Computed values

r2SCAN+rVV10 predicts that La8PtSe4S3 [R-3m] has a D(EF) with spin-orbit interaction of 0.46 per eV per atom.

r2SCAN gives the La-Pt-Ga-Al compound LaPt4GaAl2 [R-3m] a free-carrier plasma energy without interband screening of 4.71 eV, a lowest bare plasma energy over all polarisations of 2.66 eV, a position of the lowest plasmon resonance of 15.55 eV, a localised surface plasmon Q factor (−ε1/ε2) for 633 nm light of 0.47, an opaque-surface solar absorptance α_sol of 37 % and a VLT (10 nm film) of 27 %.